a-Ga-Zn-O (cation ratio Ga:Zn = 1:5), Zn atom (bonded to 4 O; 3.66 Å from the defect) at an O vacancy holding one H (charge +1; as H on metal; the missing O was bonded to 1 Ga and 3 Zn; nearest metals Zn at 1.9 Å, Ga at 2.0 Å, Zn at 2.0 Å, Zn at 2.4 Å and Zn at 3.1 Å)
functional: HSE06 on r2SCAN geometries
remark: such values missed their lab check; a learned potential made the glass
nuclear quadrupole coupling constant C_Q of ⁶⁷Zn: 24.8 MHz

protolytic elimination of H2 from SiH2Cl2 + PH3 to form PH2SiHCl2 in the gas phase
functional: ωB97X-D3(BJ)
molar reaction entropy Δ_rS at T = 298 K and p = 1 bar: -23.7 J/(mol K)
vibrational zero-point term in Δ_rH: -11.1 kJ mol⁻¹

oxidation of the Ge–Ge bond in the Ge model cluster Ge(OH)F2-GeH3 by aqueous H2O2, 3 further explicit waters, etchant at 1 mol/L, an alternative to the lowest path found, multistep oxidation
functional: ωB97M-V/C-PCM//B3LYP-D4
remark: this method missed its lab check; ωB97M-V's barriers for Ge and SiGe are far above those from measured etch rates
effective activation Gibbs energy at 25 °C (maximum rise above the lowest preceding minimum, reactants included): 103.6 kJ mol⁻¹

gaseous HN3, name: hydrazoic acid
functional: binary-encounter-Bethe (BEB) theory on G0W0 levels//ωB97X-D3(BJ)
remark: this method missed its lab check
peak total electron-impact ionisation cross-section: 5.23 Å²

reaction Ru(C2H5)Cp(CO)2* → Ru(cyclo[CCHCHCHCH])(C2H5)(CO)2* + H* on Ru(10-15) precovered with 1.8 (Cp) per nm², 1.69 nm² cell
functional: harmonic transition-state theory on optB88-vdW//rev-vdW-DF2
remark: the same calculation in rev-vdW-DF2 missed its lab check on clean surfaces' barriers; may be too fast, as any rise to the separated fragments isn't counted
log10 of the rate constant of the forward reaction in s⁻¹ at 200 °C: 8.1
log10 of the rate constant of the forward reaction in s⁻¹ at 300 °C: 8.7
log10 of the rate constant of the forward reaction in s⁻¹ at 400 °C: 9.1
log10 of the reactive sticking probability at 300 °C, assuming no blocking by the layer: 0.0

amorphous Ga-Zn oxide (Ga:Zn = 1:2), O atom (bonded to 1 Ga and 3 Zn; 3.03 Å from the defect) at interstitial H (charge -1; as a hydroxyl; nearest metals Zn at 2.2 Å, Zn at 2.4 Å, Zn at 2.4 Å, Zn at 2.4 Å and Zn at 2.7 Å)
functional: LAK on r2SCAN geometries
remark: such values missed their lab check; a learned potential made the glass; metals trap two of the electrons, and in HSE06 such forms are almost never as stable as charge +1; includes a lasting rearrangement of the glass
¹⁷O quadrupolar coupling constant C_Q: -2.12 MHz

Pca2_1 ZrO2 (100) slab in vacuum (6 cation layers), polar axis c, with 1 NH3 taken up on each face per 26 Å² cell
functional: LDA on r2SCAN+rVV10 geometries
remark: not checked against measurements; the bare film is only metastable
E_ads per NH3 on the clean slab (negative if exothermic): -1.712 eV

4H-SiC in P63mc, Ag at the Si position, 4H polytype, charge 0, spin 3/2, on the hexagonal site of Si, about C3v symmetry
functional: DD-PBE0 on HSE06 geometries
integrated spin density summed over all Ag sites: 0.47 electrons
integrated spin density summed over all C sites: 2.30 electrons
integrated spin density summed over all Si sites: 0.22 electrons

P42/nmc tetragonal HfO2:(Al,H), Al on 3.12% of cation sites, H on 1.56% of anion sites, stress-free, one quasi-random Hf31AlO63H cell
functional: HSE06 on r2SCAN+rVV10 geometries
remark: the same calculation in r2SCAN+rVV10 missed its lab check; the tetragonal cell is distorted, and is tetragonal only on average
energy referenced to the polar Pca21 structure: 48.2 meV per formula unit

the reaction CH3CH2I* → CH3CHI* + H* on Mo(110) precovered with 4.5 N(CH3)2 per nm², 1.12 nm² cell
functional: rev-vdW-DF2
remark: this method missed its lab check on clean surfaces' barriers; the program warned about an electronic state; the layer rearranges into a higher form than its reference, and a lower one may exist; a reactant or product has no intact minimum; further bonds break past the saddle
reaction barrier measured from the adsorbed reactant: 1.87 eV

amorphous In-Ga-Zn oxide (In:Ga:Zn = 3:2:1), In atom (bonded to 6 O; 3.74 Å from the defect) at an O vacancy with one H 6.8 Å away (charge +1; as H on metal; the missing O was bonded to 2 In, 1 Ga and 1 Zn; the metals nearest to the vacant site are Zn at 1.9 Å, In at 1.9 Å, Ga at 2.3 Å, In at 2.5 Å and In at 3.4 Å)
functional: LAK on r2SCAN geometries
remark: such values missed their lab check, which had only other elements; a learned potential made the glass; includes a lasting rearrangement of the glass
¹¹⁵In nuclear quadrupole coupling constant (C_Q): 208 MHz

rutile SnO2, complex formed by Ga at the Sn position and Nb at the Sn position, in its lowest form at each charge
functional: HSEsol
remark: not checked against measurements
charge-state transition level (+1/0) referenced to the VBM: 0.25 eV
shift per unit pressure of the (+1/0) defect level measured from the valence band edge, E_T − E_V: -8 meV/GPa
∂(E_CBM − ε(+1/0))/∂P: 61 meV/GPa

polar orthorhombic (Pca21) Hf0.5Zr0.5O2 with Mg on 6.25% of the cation sites and compensating vacancies on 3.12% of the O sites, (001) film at 0% biaxial strain, one quasi-random Hf15Zr15Mg2O62 cell, lowest unconstrained path found for polarization reversal in 32 formula units
functional: r²SCAN
remark: not checked against measurements
polarisation switching barrier: 28.8 meV per formula unit

hydroxylated α-Al2O3(0001) with a bridging OH density of 15.3 nm⁻², band of the Al-O stretch of OH bonded to two Al (mixed with the bend of OH bonded to two Al; the lower in wavenumber of 2 such; one mode per cell) at the reacting site after the step O-H* + Hf(MeCp)2Me(OMe) → O-Hf(MeCp)2(OMe)* + CH4, 1.4 nm² cell
functional: rev-vdW-DF2
remark: the product may have lower forms
average length of the stretching bonds: 1.837 Å

reaction Ta(SiH3)Cl4(g) + e⁻ → Ta(SiH3)Cl3⁻(g) + Cl(g)
functional: CCSD(T)//ωB97X-D3(BJ)
remark: not checked against measurements
0 K thermochemical limit for the reaction: 1.81 eV

wurtzite Al0.75Sc0.25N with Zn on 4.17% of the cation sites and Si on 4.17% of the cation sites, stress-free, one quasi-random Al32Sc12Si2Zn2N48 cell, uniform polarization reversal through the layered hexagonal structure
functional: GGA-PBEsol
remark: the same calculation in r2SCAN+rVV10 missed its lab check; real films switch at far lower fields
E_c (intrinsic, max. path slope, forward): 14.0 MV/cm
theoretical intrinsic coercivity from the steepest slope of the polarization-reversal path, backward: 14.0 MV/cm

SiH3N(CH3)2* → SiH2N(CH3)2* + H* on Ni/Si-terminated NiSi(111) with 1.9 (EtCp) per nm² already adsorbed, 1.54 nm² cell
functional: rev-vdW-DF2
remark: this method missed its lab check on clean surfaces' barriers; the saddle has no imaginary mode on a rigid slab; any barrier to entering the layer is left out; the saddle is mainly another motion than the bond's breaking
saddle-point energy with respect to the gaseous reactant: -0.63 eV

bare InP(110) surface, Cl atom (in Cl3Si; bonded to Si; one of 3 alike) of reacted SiCl4 (split into Cl3Si (on P) and Cl (on In)), coverage 0.68 per nm²
functional: HSE06 ΔSCF on r2SCAN+rVV10 geometries
remark: its lab check passed, but had no case like this; other products may be lower
Cl 2p3/2 binding energy (referenced to the vacuum level of the adsorbate-free surface, calibrated to one measured line): 205.05 eV

H-terminated Ge(111) (one H per surface Ge atom), etch step (*Ge)GeH2(OH) + HCl(g) → *GeH + GeH2Cl(OH)(g) (HCl breaking the last Ge-Ge back bond), 1.25 nm² cell
functional: rev-vdW-DF2//r2SCAN+rVV10
remark: r2SCAN+rVV10 missed its lab check on barriers
E_act (adsorbed reactants → TS): 1.48 eV
saddle-point energy relative to the separated-reactant asymptote: 1.08 eV
reverse activation energy relative to the adsorbed products: 1.46 eV

amorphous SiO2 slab carrying 4.1 F atoms per nm² of surface, etch step (*O)SiF3 + CHF3(g) → *OCHF2 + SiF4(g) (CHF3 breaking the last Si-O back bond; once the site has reacted with 2 HF), at the Si that starts bonded to F at 1.56, F at 1.57, F at 1.57 and O at 1.60 Å, whose 1.60 Å bond breaks, 1.45 nm² cell
functional: HSE06-D3(BJ)//r2SCAN+rVV10
remark: one edge is a state of the slab's back; one patch of a glass that a learned potential made; one site of one small amorphous model; the surface is metastable, as it has a lower form
E_LUMO of the reacted slab (E_vac = 0, any gas product removed): -1.81 eV

gaseous SiClI, name: chloroiodosilylene
functional: binary-encounter-Bethe (BEB) theory on G0W0 levels//ωB97X-D3(BJ)
remark: not checked against measurements
k_ion (Maxwellian electrons, k_BT = 2 eV): 5.8e-16 m³/s
k_ion (Maxwellian electrons, k_BT = 3 eV): 4.3e-15 m³/s
k_ion (Maxwellian electrons, k_BT = 5 eV): 2.4e-14 m³/s
k_ion (Maxwellian electrons, k_BT = 10 eV): 1.1e-13 m³/s

amorphous 1:2:1 indium-gallium-zinc oxide, O atom (bonded to 3 In and 1 Ga; 2.59 Å from the defect) at an O vacancy with one H 3.9 Å away (charge -1; as H on metal; the missing O was bonded to 1 In, 2 Ga and 1 Zn; the metals nearest to the vacant site are Ga at 1.8 Å, In at 2.0 Å, In at 2.2 Å, Zn at 2.5 Å and In at 3.2 Å)
functional: r²SCAN
remark: not checked against measurements; a learned potential made the glass; the structure isn't a minimum in HSE06; metals trap two of the electrons, and in HSE06 such forms are almost never as stable as charge +1; without the cell's charged background, about 0.2 eV higher per unit of positive charge; with the core hole its sign may differ
initial-state O 1s core-level shift (CLS) from the mean O binding energy in the defect-free film: 0.77 eV
ΔE_B(O 1s, initial state) with respect to the same site in the defect-free cell: 0.01 eV

wurtzite AlN in P63mc, Ga on Al's site next to interstitial N, charge +1, spin 1, about Cs symmetry, nucleus: Al with 4 N at 1.85 to 1.90 Å, 1.9 Å from the atom with the most spin
functional: HSE
remark: the isotropic part lacks core polarization
smallest-magnitude principal component of A(²⁷Al): 16.9 MHz
aluminum-27 A-tensor principal value ranked second by magnitude: 17.1 MHz
principal ²⁷Al hyperfine coupling of largest magnitude: 29.9 MHz

Ga vacancy point defect near the junction of GaN(0001) and Al0.25Ga0.75N lattice-coherent with it in the plane, 3.6 Å into the GaN from interface 1, the Ga face, (0001), of GaN against Al0.25Ga0.75N, at a site bonded to 4 N
functional: HSE
remark: one site in one model; the defect moves or rebonds away from this site; includes a wider rearrangement of the stack; this method missed its lab check
effective correlation energy U_eff at charge state +3: 0.78 eV